Formula	System	Method	Remark	Result
hydroxylated ZrO2(-111) in the monoclinic phase, with 4.5 bridging OH/nm²	MoCl5 adsorbed on a full inhibitor layer of ethanol (bound by EtOH + OH* → C2H5O* + H2O; 4.5 per nm²), 1.33 nm² supercell, gas pressure 10 Pa	transition-state theory on HSE06-D3(BJ)//r2SCAN+rVV10	not checked against measurements; with estimated vibrations	log10 of the equilibrium fractional coverage by the intact molecule, ignoring reactions (400 °C) -7.5
a-SiO2 slab with 4.1 surface OH per nm²	bis(N,N'-diisopropylacetamidinato)manganese adsorbed on a full inhibitor layer of (dimethylamino)trimethylsilane (bound by SiMe3(NMe2) + H* → SiC3H9* + C2H7N; 2.8 per nm²), 1.45 nm² supercell, gas pressure 10 Pa	transition-state theory on optB88-vdW//r2SCAN+rVV10	not checked against measurements; one patch of a glass that a learned potential made; the slab has a lower form; with estimated vibrations	log10 of the equilibrium fractional coverage by the intact molecule, ignoring reactions (250 °C) -4.5
bare c-TaN(100) (distorted)	MoCl5 adsorbed on a full inhibitor layer of pyridine (bound by pyridine → C5H4N* + ½ H2; 5.2 per nm²), 1.54 nm² supercell, gas pressure 10 Pa	transition-state theory on optB88-vdW//r2SCAN+rVV10	not checked against measurements; each molecule is taken to wait as the bound ion; the adsorbed precursor is ionized, so this holds only at about one per cell; the ideal slab's distortion is peculiar to this cell; the reference layer relaxed to a lower form; with estimated vibrations	log10 of the equilibrium fractional coverage by the intact molecule, ignoring reactions (400 °C) 0.0
GaN(0001) slab in which three of every four top gallium atoms carry OH and the fourth carries H2O	MoF6 adsorbed, 1.05 nm² supercell, gas pressure 10 Pa	transition-state theory on r2SCAN+rVV10	not checked against measurements; includes a surface proton's move; the polar slab has an unscreened field; the slab has a lower form	log10 of the equilibrium fractional coverage by the intact molecule, ignoring reactions (250 °C) 0.0
clean (0001) facet of Ru	bis(ethylcyclopentadienyl)ruthenium adsorbed on a full inhibitor layer of butyltrihydroxysilane (bound by Si(nBu)(OH)3 → SiC4H11O3* + ½ H2; 5.1 per nm²), 1.57 nm² supercell, gas pressure 10 Pa	transition-state theory on r2SCAN+rVV10	not checked against measurements; with estimated vibrations	log10 of the equilibrium fractional coverage by the intact molecule, ignoring reactions (250 °C) -8.5
a-HfO2 with 6.7 F/nm²	HfCl4 adsorbed on a full inhibitor layer of aniline (bound by aniline → aniline*; 3.3 per nm²), 1.19 nm² supercell, gas pressure 10 Pa	transition-state theory on optB88-vdW//r2SCAN+rVV10	not checked against measurements; one patch of a glass that a learned potential made; the slab has a lower form; with estimated vibrations	log10 of the equilibrium fractional coverage by the intact molecule, ignoring reactions (250 °C) -6.8
clean (111) facet of Ir	MoO2Cl2 adsorbed on a full inhibitor layer of butanethiol (bound by BuSH → C4H9S* + ½ H2; 5.7 per nm²), less one molecule per cell,, 1.59 nm² supercell, gas pressure 10 Pa	transition-state theory on optB88-vdW//r2SCAN+rVV10	not checked against measurements; the adsorbed precursor is ionized, so this holds only at about one per cell; with estimated vibrations	log10 of the equilibrium fractional coverage by the intact molecule, ignoring reactions (400 °C) -5.0
bare Cu(111)	tricarbonyl(1,3-cyclohexadiene)ruthenium adsorbed on a full inhibitor layer of 3-hexyne (bound by hexyne → C6H9* + ½ H2; 2.7 per nm²), 1.48 nm² cell, gas at 10 Pa	transition-state theory on optB88-vdW//r2SCAN+rVV10	not checked against measurements; with estimated vibrations	log10 of the equilibrium fractional coverage by the intact molecule, ignoring reactions (250 °C) -8.7
bare W(110)	ZrCl4 adsorbed on a full inhibitor layer of butanethiol (bound by BuSH → C4H9S* + ½ H2; 6.1 per nm²), 1.48 nm² cell, gas at 10 Pa	transition-state theory on r2SCAN+rVV10	not checked against measurements; with estimated vibrations	log10 of the equilibrium fractional coverage by the intact molecule, ignoring reactions (250 °C) -9.5
β-Si3N4(0001) with 6.0 OH and 6.0 NH per nm², carrying the product of O-H* + Mo(NMe2)4 → O-Mo(NMe2)3* + HNMe2	H2 adsorbed, 1.50 nm² cell, gas at 10 Pa	transition-state theory on rev-vdW-DF2//r2SCAN+rVV10	not checked against measurements; a bond of the adsorbed molecule is much longer than in the gas; the precursor's own reaction is doubtful; the slab has a lower form	log10 of the equilibrium fractional coverage by the intact molecule, ignoring reactions (250 °C) -11.8
clean (100) surface of TiN	RuO4 adsorbed on a full inhibitor layer of 1-hexyne (bound by BuCCH → C6H9* + ½ H2; 5.6 per nm²), less one molecule per cell,, 1.78 nm² supercell, gas pressure 10 Pa	transition-state theory on rev-vdW-DF2//r2SCAN+rVV10	not checked against measurements; its electronic state is in doubt; the adsorbed precursor is ionized, so this holds only at about one per cell; with estimated vibrations	log10 of the equilibrium fractional coverage by the intact molecule, ignoring reactions (250 °C) -4.2
clean (110) facet of Mo	MoF6 adsorbed on a full inhibitor layer of butanal (bound by butanal → C4H7O* + ½ H2; 5.9 per nm²), less one molecule per cell,, 1.54 nm² supercell, gas pressure 10 Pa	transition-state theory on r2SCAN+rVV10	not checked against measurements; it binds more strongly between the inhibitors; the adsorbed precursor is ionized, so this holds only at about one per cell; with estimated vibrations	log10 of the equilibrium fractional coverage by the intact molecule, ignoring reactions (400 °C) -0.1
dimerized (100) face of Si0.5Ge0.5 (2×1 reconstruction, every dimer atom singly H-terminated)	tricarbonyl(2,3-dimethylbutadiene)ruthenium adsorbed, 1.22 nm² supercell, gas pressure 10 Pa	transition-state theory on ωB97M-V//r2SCAN+rVV10	not checked against measurements; one random arrangement of the alloy	log10 of the equilibrium fractional coverage by the intact molecule, ignoring reactions (250 °C) -8.0
hexagonal-phase La2O3(0001) hydroxylated to 10.0 OH groups/nm²	tetrakis(dimethylamido)hafnium adsorbed, 1.20 nm² supercell, gas pressure 10 Pa	transition-state theory on optB88-vdW//r2SCAN+rVV10	not checked against measurements; includes a rearrangement of the surface; the slab has a lower form; the surface has many forms, and lower ones may exist	log10 of the equilibrium fractional coverage by the intact molecule, ignoring reactions (250 °C) -4.0
Si(100)-(2×1), with one Cl on each dimer atom	tetrakis(ethylmethylamido)hafnium adsorbed, 1.18 nm² cell, gas at 10 Pa	transition-state theory on rev-vdW-DF2//r2SCAN+rVV10	not checked against measurements; an electron probably moves on adsorption; crowded by its periodic images	log10 of the equilibrium fractional coverage by the intact molecule, ignoring reactions (250 °C) -9.5
AlN(0001), with NH2 on three in four of the top Al atoms and NH3 on the rest, carrying the product of Mo(C6H6)2 → Mo(C6H6)* + C6H6	H2 adsorbed, 1.00 nm² cell, gas at 10 Pa	transition-state theory on r2SCAN+rVV10	not checked against measurements; the polar slab has an unscreened field; the precursor's own reaction is doubtful	log10 of the equilibrium fractional coverage by the intact molecule, ignoring reactions (250 °C) -6.4
a-Al2O3 slab with 7.2 surface OH per nm²	H2O adsorbed on a full inhibitor layer of butylphosphonic acid (bound by BuPO3H2 + OH* → PC4H10O3* + H2O; 5.4 per nm²), 1.11 nm² supercell, gas pressure 10 Pa	transition-state theory on r2SCAN+rVV10	this method missed its lab check on layers' densities and losses; one patch of a glass that a learned potential made; the reference surface relaxed to a lower form; the slab has a lower form	log10 of the equilibrium fractional coverage by the intact molecule, ignoring reactions (250 °C) -8.0
wurtzite-type CoO(0001) surface with a bridging OH coverage of 5.7 nm⁻² (model of the native oxide of Co)	tetrakis(dimethylamido)hafnium adsorbed on a full inhibitor layer of butylphosphonic acid (bound by BuPO3H2 → PC4H10O3* + H*; 2.8 per nm²), 1.40 nm² supercell, gas pressure 10 Pa	transition-state theory on rev-vdW-DF2//r2SCAN+rVV10	not checked against measurements; this method nearly closes the oxide's gap; with estimated vibrations	log10 of the equilibrium fractional coverage by the intact molecule, ignoring reactions (250 °C) -7.8
amorphous MoO3 with 4.1 OH per nm² (a model of molybdenum's native oxide), carrying the product of Mo(MeCp)(CO)2(NO) → Mo(MeCp)(CO)(NO)* + CO	H2 adsorbed, 1.46 nm² cell, gas at 10 Pa	transition-state theory on rev-vdW-DF2//r2SCAN+rVV10	not checked against measurements; one patch of a glass that a learned potential made; the precursor's own reaction is doubtful	log10 of the equilibrium fractional coverage by the intact molecule, ignoring reactions (250 °C) -8.1
bare C54-TiSi2(001)	H2 adsorbed on a full inhibitor layer of acetylacetone (enol) (bound by Hacac → C5H7O2* + H*; 2.6 per nm²), 1.57 nm² cell, gas at 10 Pa	transition-state theory on r2SCAN+rVV10	this method missed its lab check on layers' densities and losses; the slab has a lower form	log10 of the equilibrium fractional coverage by the intact molecule, ignoring reactions (250 °C) -7.0
bare W2N(001) (tetragonal, β-Mo2N-type)	tricarbonyl(trimethylenemethane)ruthenium adsorbed, 1.46 nm² supercell, gas pressure 10 Pa	transition-state theory on rev-vdW-DF2//r2SCAN+rVV10	not checked against measurements; its electronic state is in doubt; the adsorbed molecule has a nearly broken bond; the slab has a lower form	log10 of the equilibrium fractional coverage by the intact molecule, ignoring reactions (250 °C) 0.0
clean (0001) facet of Co	bis(cyclopentadienyl)cobalt adsorbed on a full inhibitor layer of butanethiol (bound by BuSH → C4H9S* + ½ H2; 6.1 per nm²), 1.47 nm² supercell, gas pressure 10 Pa	transition-state theory on optB88-vdW//r2SCAN+rVV10	not checked against measurements; its electronic state is in doubt; with estimated vibrations	log10 of the equilibrium fractional coverage by the intact molecule, ignoring reactions (250 °C) -8.7